First-principles data

TiCuRbN<sub>2</sub> (P-4m2, No. 115), +1.5% [001] uniaxial strain | PBEsol | ΔE vs. the undeformed cell 1.084 meV per atom
strontium aluminum niobate (P4/mmm, No. 123), (100) in-plane biaxial strain of -3% | r²SCAN | ΔE vs. the undeformed cell 28.05 meV per atom | mean in-plane normal stress in the tension-positive convention -13.29 GPa
PbCsBr<sub>2</sub>Cl (P4/mmm, No. 123), (110) in-plane biaxial strain of -1% | AM05 | ΔE vs. the undeformed cell 0.969 meV per atom | mean in-plane normal stress in the tension-positive convention -0.400 GPa
ZnCdTe<sub>2</sub> (P-4m2, No. 115), -1.5% [100] uniaxial strain | r²SCAN | ΔE vs. the undeformed cell 1.344 meV per atom | σ<sub>uniaxial</sub> (tensile > 0) -0.842 GPa